According to DFT (PBEsol), triphylite (lithium ferrophosphate) has an E_form of -2.0 eV/atom. As measured, LiFePO4 (Pnma) has a formation enthalpy of -1616 kJ/mol (triphylite, 298 K).